Computed values

When Re on Ge's site in diamond-cubic Ge (Fd-3m) (net spin 1 μB at charge 0 and 0 μB at charge -1) is calculated with DD-r²SCAN (remark: such values missed their lab check), the PL FWHM (0 K, electron capture, initial charge 0) is 0.07 eV.

We ran PBEsol on HSE06 geometries on the selenium–vacancy pair (Se_Si–Va_Si) in diamond cubic elemental silicon (charge +1, spin 1/2, about Cs symmetry, nucleus: Si with 4 Si at 2.35 to 2.36 Å, 5.89 Å from the atom with the most spin) and found that its net unpaired spin inside the atomic Voronoi polyhedron is 0.014 electrons.

When the gas-phase DEA reaction GaH2 + e⁻ → GaH⁻ + H is calculated with CCSD(T)//ωB97X-D3(BJ) (remark: not checked against measurements), the thermodynamic threshold (T = 0 K) is 1.52 eV.

We ran r²SCAN+rVV10//rev-vdW-DF2 on the reaction CH3C(O)CHCHCHCHCH* + O* → CH2C(O)CHCHCHCHCH* + OH* on Mo(110) (remark: the same calculation in rev-vdW-DF2 missed its lab check; the barrier may be too low, as DFT didn't follow the whole path) and found that its energy barrier measured from the isolated adsorbed reactants is 1.40 eV.

When an O atom (bonded to O, and to 2 Cu of the surface; one of 2 alike) of intact adsorbed O2 on uncovered (111) face of copper (adsorbed at an areal density of 1.14/nm²) is calculated with RPBE ΔSCF on r²SCAN+rVV10 geometries (remark: not checked against measurements), the O 1s chemical shift from oxygen bonded to 2 H in the free H2O molecule, vacuum-referenced by adding the adsorbate-free surface's work function is -5.01 eV.

We ran r²SCAN+rVV10 on a free-standing (011) film of 8 cation layers cut from monoclinic (P21/c) Hf0.5Zr0.5O2 (Hf and Zr in alternate planes, at -1.5% biaxial strain, bare) (remark: not checked against measurements) and found that its in-plane normal stress of the equally strained bulk along the 5.03 Å lattice vector (positive in tension) is -4.73 GPa, its tension-positive in-plane stress of the strain-matched bulk at right angles to the 5.03 Å cell edge is -5.37 GPa, its magnitude of σxy in the identically strained bulk (x along the 5.03 Å cell edge, y in-plane) is 0.78 GPa, its surface stress σs parallel to the 5.03 Å side of the cell (+ tensile, − compressive) is 0.19 N/m, its surface stress perpendicular to the 5.03 Å cell edge (tensile positive) is 5.45 N/m and its shear surface stress abs(f12) (axis 1 along the 5.03 Å lattice vector) is 0.95 N/m.

When the reaction LaH* + F* + SiH4(g) → LaH2* + SiH3F(g) at a top La atom (originally bonded to 9 F) on (0001) facet of LaF3 (periodic surface cell, 1.33 nm² in area) is calculated with HSE06-D3(BJ)//r²SCAN+rVV10 (remark: not checked against measurements), the ligand uptake energy (negative = exothermic) is 1.23 eV.

We ran r2SCAN on one added water molecule (whole or as two hydroxyls) in amorphous InGaZnO4 (cooled at 270 K/ps) (at a site beside a void where it rests at charge 0 as two hydroxyls, with O bonded to Ga at 1.99 Å, Zn at 2.02 Å, Zn at 2.03 Å, and O bonded to Ga at 2.03 Å, In at 2.26 Å, In at 2.46 Å, Fermi level at the conduction band minimum, against water vapour) (remark: a learned potential made the glass; not checked against measurements, and a related check on crystals missed; without dispersion; one site in one model) and found that its E^f (q = 0) is -1.68 eV.

When an O atom (bonded to 4 Zn; 3.39 Å from the defect) at an O vacancy holding one H (charge +1; as H on metal; the missing O was bonded to 2 In and 2 Zn; nearest metals Zn at 2.0 Å, In at 2.3 Å, Zn at 2.4 Å, In at 2.5 Å and Zn at 2.9 Å) in amorphous 5:1:6 indium-gallium-zinc oxide is calculated with HSE06 on r²SCAN geometries (remark: such values missed their lab check; a learned potential made the glass), the NQCC C_Q for ¹⁷O is 1.68 MHz.

We ran r²SCAN+rVV10 on H-covered Ru(0001) at a coverage of 4.0 H atoms/nm², starting from the clean surface (periodic surface cell, 0.76 nm² in area) (remark: this method missed its lab check on level shifts) and found that its vacuum level relative to the Fermi level is 5.10 eV and its work function change upon surface modification is 0.03 eV.

When a substitutional aluminum impurity at the niobium site (Al_Nb) in NbN (niobium(III) nitride) (P-6m2) is calculated with optB86b-vdW on r²SCAN geometries (remark: not checked against measurements), the solution energy of Al relative to bulk Al and bulk Nb is 2.50 eV.

We ran PBE0-D3(BJ)//ωB97X-D3(BJ) on O atom loss from gaseous OsOF4 to form OsF4 (remark: not checked against measurements; a ground state's spin is unsure) and found that its dissociation energy at 0 K is 4.59 eV.

We ran dielectric-dependent range-separated hybrid r²SCAN on Zr substituting for N in an isolated β-ZrNCl monolayer (remark: a shallow level, mostly set by the cell's size; depends on the cell's size; the same atoms are lower as another defect; such values missed their lab check) and found that its charge-state transition level (0/+) referenced to the VBM is 3.07 eV, its charge-state transition level (0/+) under the CBM is 0.81 eV and its ε(+1/0) vs. vacuum is -4.90 eV.

When an O atom (bonded to 4 In; 2.92 Å from the defect) at an O vacancy holding one H (charge +1; as H on metal; the missing O was bonded to 3 In; nearest metals In at 1.9 Å, In at 2.0 Å, In at 2.9 Å, In at 3.6 Å and In at 3.7 Å) in a-In2O3 is calculated with HSE06 on r²SCAN geometries (remark: such values missed their lab check; a learned potential made the glass), the NQCC C_Q for ¹⁷O is -3.13 MHz.

When a substitutional magnesium impurity (Mg_Al) in fcc aluminium is calculated with r2SCAN (remark: the same calculation in PBEsol missed its lab check), the relaxation volume is 5.3 Å³, the formation energy sensitivity to equibiaxial tensile strain in the (111) plane, ∂E_form/∂ε is -36 meV/% and the dE_f/dε (uniaxial stress ∥ [100], tensile ε > 0) is -10 meV/%.

When the gas-phase reaction Si(OH)(OtBu)3 + NH3 → Si(NH2)(OH)(OtBu)2 + tBuOH is calculated with r²SCAN-D4//PBE0-D3(BJ) (remark: not checked against measurements), the ΔrH(298 K) is 54.2 kJ mol⁻¹.

When a shorted capacitor of wurtzite AlN (0001) between Ru(0001) electrodes (8 cation planes thick, hcp Ru strained to fit the film, abrupt single-domain model, planes counted from the interface that the polarization points away from) is calculated with r²SCAN+rVV10 (remark: not checked against measurements), the N(EF) in cation plane 7 is 0.0034 per eV per cation and the N(EF) in cation plane 8 is 0.010 per eV per cation.

When Ge on Si's site next to N on O's site in α-quartz SiO2 (P3221) (charge +1, spin 1, about C1 symmetry, nucleus: O with 1 Si at 1.63 Å and 1 Ge at 1.71 Å, 2.7 Å from the atom with the most spin) is calculated with DD-PBE0 on HSE06 geometries, the Fermi contact hyperfine coupling a_iso of ¹⁷O is -8.02 MHz, the ¹⁷O anisotropic HFCC A_aniso (A∥ = A_iso + 2A_aniso) is -2.39 MHz, the eQV_zz/h at the ¹⁷O nucleus is -6.88 MHz and the net unpaired spin inside the atomic Voronoi polyhedron is 0.025 electrons.

We ran r²SCAN+rVV10 on the reaction Al(NMe2)2* + F* + HNMe2(g) → Al(NMe2)3* + HF(g) at a top Al atom (originally bonded to 5 F) on a-AlF3 (periodic surface cell, 1.39 nm² in area) (remark: not checked against measurements; one site of one small amorphous model) and found that its ligand uptake energy (negative = exothermic) is 1.59 eV.

We ran HSE06 on r²SCAN geometries on a Ga atom (bonded to 5 O at 1.88 to 2.05 Å) (the higher in coupling of 2 such) in a-Ga2O3 (defect-free quenched configuration #3) (remark: such values missed their lab check; a learned potential made the glass) and found that its quadrupole interaction constant C_Q of the ⁷¹Ga nucleus is 8.9 MHz.

When the gas-phase reaction Hf(CH3O)(MeCp)2(CH3) + SiH3NHSiH3 → Hf(N(SiH3)2)(MeCp)2(CH3) + CH3OH (second reactant: a molecular model of an imide bridge; surface modeled: silicon nitride) is calculated with ωB97M-V//ωB97X-D3(BJ), the κ_Eck at 100 °C for the highest-lying TS is 1.6, the κ_Eck at 200 °C for the highest-lying TS is 1.3, the κ_Eck at 300 °C for the highest-lying TS is 1.2 and the κ_Eck at 400 °C for the highest-lying TS is 1.2.

When a substitutional niobium impurity at the carbon site (Nb_C) in 4H-carborundum (4H structure, Nb displaced from the quasi-cubic C site on relaxation, defect charge +2, 1 unpaired spin, no electron-phonon scattering, defect density 1e20 cm^-3, orientationally averaged) is calculated with HSE06 (partly with r²SCAN force constants) + T-matrix and Boltzmann transport (remark: the same calculation in r2SCAN missed its lab check on dopants that give free carriers; the defect's scattering is probably a little low; leaves out scattering by the defect's spin or reorientation; from a small supercell, whose images affect the defect strongly), the relative lowering of the 300 K lattice thermal conductivity is 70 % and the defect contribution to the thermal resistivity at 300 K is 5.0 m K/kW.

When a Cl atom (bonded to Al and 2 Ru of the surface) of reacted AlMeCl2 (split into CH3AlCl (on Ru) and Cl (on Al and Ru)) on bare RuAl(110) (coverage 1.00 per nm²) is calculated with RPBE ΔSCF on r²SCAN+rVV10 geometries (remark: not checked against measurements; other products may be lower), the core-level Cl 2p3/2 binding-energy shift (relative to Cl bonded to Al in gaseous AlMeCl2, after adding the adsorbate-free surface's work function) is -2.33 eV.

We ran B3LYP-D4/C-PCM on the fourth transition state in the aqueous oxidation of the Si-Si bond of Si(SiH3)F2-SiH3 (a cluster model of silicon) by HO2⁻ (3 further explicit waters, etchant at 1 mol/L, multistep oxidation; at this point: Si-O forms, Si-Si breaks, O-O breaks and H transfer) and found that its Si(central)–Si(leaving) bond length is 2.484 Å and its absolute value of the imaginary frequency is 383 cm⁻¹.

We ran HSE06 on r²SCAN geometries on a Zn atom (bonded to 4 O; 3.99 Å from the defect) at interstitial H (charge -1; as a hydroxyl; nearest metals In at 2.6 Å, Zn at 2.6 Å, In at 2.6 Å, In at 2.6 Å and Zn at 2.7 Å) in amorphous 2:1:1 indium-gallium-zinc oxide (remark: such values missed their lab check; a learned potential made the glass; it may ionize in a larger cell; metals trap two of the electrons, and in HSE06 such forms are almost never as stable as charge +1) and found that its nuclear quadrupole coupling constant C_Q of ⁶⁷Zn is 26.1 MHz.

We ran ωB97M-V//ωB97X-D3(BJ) on gaseous GeMe2(OMe)2 (name: dimethoxydimethylgermane) and found that its positive-ion energy change on relaxing from the neutral's geometry is -0.73 eV.

When an N atom (bonded to 3 Si, and to Ti of the surface) of intact adsorbed trisilylamine on bare, unpassivated (100) TiN (adsorbed at an areal density of 0.86/nm²) is calculated with RPBE ΔSCF on r²SCAN+rVV10 geometries (remark: its lab check passed, but had no case like this; at best metastable, as a reacted form is lower), the N 1s BE (vs. EF, one-point calibration to experiment) is 398.98 eV and the nitrogen 1s core-electron binding energy shift (ΔCEBE) from the same level in the substrate is 1.77 eV.

When lanthanum-doped wurtzite AlN (8.33% of cation sites) (cell and ions relaxed to zero stress, one Al44La4N48 SQS cell, single ferroelectric domain) is calculated with r²SCAN+rVV10 (remark: this method missed its lab check), the d33 is 6.2 pm/V, the d31 is -2.6 pm/V, the d15 is -4.5 pm/V and the effective piezoelectric coefficient d33,f of a clamped film along c is 4.46 pm/V.

We ran HSE06 on a three-N-backed Al dangling-bond trap near Si3N4 on polar-face Al0.25Ga0.75N (in Al0.25Ga0.75N, 0.7 Å from the metal-polar Al0.25Ga0.75N(0001)/Si3N4 interface (no. 1)) (remark: one site in one model; this method failed its lab check on Si and SiC) and found that its optical (vertical) defect level for charge 0 → +1, referenced to the valence band edge of Al0.25Ga0.75N is 2.04 eV, its reorganisation energy released in charge state +1 after vertical charge transition from 0 is 1.16 eV and its ΔQ between the relaxed geometries of charge states +1 and 0 is 3.2 amu^½ Å.

When GaAs (F-43m) (under a constant hydrostatic pressure of 4 GPa, in tension along [111], other stresses relaxed, stress and strain counted from the hydrostatic state) is calculated with RPBE (remark: not checked against measurements), the ideal strength in tension (first peak of the true stress vs. strain curve) is 14.1 GPa and the engineering strain corresponding to the ideal tensile strength is 17.5 %.

We ran PBEsol on interstitial F at the coincidence interface of tetragonal WSi2(110) with Ta-terminated WC-type TaN(0001) (one solute atom per 0.71 nm², matched at 4:9 surface cells, rotated by 0.2°, TaN strained by 3.1% and 2.3%) (remark: not checked against measurements; an idealized interface, with no sites tried inside the TaN) and found that its energy of the solute at its most stable segregation site minus that at an interstitial site in bulk WSi2 is -4.19 eV.

We ran PBEsol on rescaled r²SCAN geometries on a freestanding [100]-oriented nanowire, 0.78 nm in diameter, of TaP (tantalum monophosphide) (I41md) (10 atoms per unit cell, composition Ta5P5) (remark: this method missed its lab check on elements' work functions) and found that its workfunction ϕ is 4.28 eV.